Calculated properties

r²SCAN run on Mg2PtAg (Pmmm, orthorhombic) finished: unscreened plasma energy of free electrons = 7.48 eV, least unscreened plasma energy over polarisations = 6.81 eV, lowest plasmon = 7.82 eV, plasmonic quality −ε1/ε2 at 633 nm = 1.6, sunlight absorbed by an opaque piece = 21 %, daylight through a 10 nm film = 36 %
r²SCAN run on Ba4AmIr3O12 (C2/m) finished: magnetic moment = 0.00 μB/atom
r²SCAN run on Y2Cu3Sn6 (I4mm) finished: interband ε2 (0.5 eV) = 103, interband ε2 (0.75 eV) = 52, interband ε2 (1 eV) = 30, interband ε2 (1.25 eV) = 25, interband ε2 (1.5 eV) = 29, interband ε2 (2 eV) = 19
r²SCAN run on NaSnF5 (C2/c, monoclinic) finished: electron density of states mass = 0.72 m_e, effective density of conduction states at 300 K = 1.5e+19 per cm³, distance to the next conduction band = 2.17 eV, hole mass = 11 m_e, hole density of states mass = 9.5 m_e, effective density of valence states at 300 K = 7.3e+20 per cm³
r²SCAN run on Sr3Ag3Al8 (Immm, orthorhombic) finished: electrons per atom (filled shells, Ag 4d) = 9.8, band centre from the Fermi level (filled shells, Ag 4d) = -5.42 eV, electrons per atom (filled shells, Al 3p) = 2.5, band centre from the Fermi level (filled shells, Al 3p) = -2.61 eV
r²SCAN+U run on MgFeTeO6 (P312) finished: energy above hull = 101 meV/atom, density = 5.08 g/cm³, formation energy with spin-orbit coupling = -1.630 eV/atom
r²SCAN run on Pd3Pt2In4 (C2/m) finished: electrons per atom (filled shells, Pd 4d) = 9.4, band centre from the Fermi level (filled shells, Pd 4d) = -3.07 eV, electrons per atom (filled shells, Pt 5d) = 9.1, band centre from the Fermi level (filled shells, Pt 5d) = -3.42 eV, electrons per atom (filled shells, In 5s) = 1.0, band centre from the Fermi level (filled shells, In 5s) = -6.83 eV
r²SCAN run on Zr2Ni2AlBi (I-42d, tetragonal) finished: quadrupole coupling size (Ni) = 19.1 MHz, highest NQR line (Ni) = 10.8 MHz, field gradient Vzz (Al) = -0.44 ×10²¹ V/m², field gradient's asymmetry (Al) = 0.00, quadrupole coupling size (Al) = 1.57 MHz, highest NQR line (Al) = 0.471 MHz